## amorphous InGaZnO4, O atom (bonded to 2 Ga and 1 Zn; 3.91 Å from the defect) at an O vacancy (charge +2; the missing O was bonded to 2 Ga and 1 Zn; nearest metals Zn at 1.9 Å, Ga at 2.1 Å, Ga at 2.7 Å, In at 3.6 Å and Ga at 3.8 Å)
r2SCAN results
remark: not checked against measurements; a learned potential made the glass; includes a lasting rearrangement of the glass; without the cell's charged background, about 0.2 eV higher per unit of positive charge; with the core hole its sign may differ
initial-state O 1s binding-energy shift (relative to its element's mean in the defect-free film): 0.46 eV
initial-state O 1s binding-energy shift (relative to the same atom without the defect): -0.23 eV

## alpha-quartz SiO2 in P3221, Sc on Si's site, charge 0, spin 1/2, about C1 symmetry, nucleus: O with 1 Si at 1.67 Å and 1 Sc at 2.11 Å, with the most spin
r2SCAN on HSE06 geometries results
remark: HSE06, which gave the structure, may spread the hole too far; in a test radical the isotropic part was over 25% off the all-electron value
isotropic ¹⁷O hyperfine coupling a: -77.3 MHz
axial ¹⁷O hyperfine coupling b (A∥ = a + 2b): -103 MHz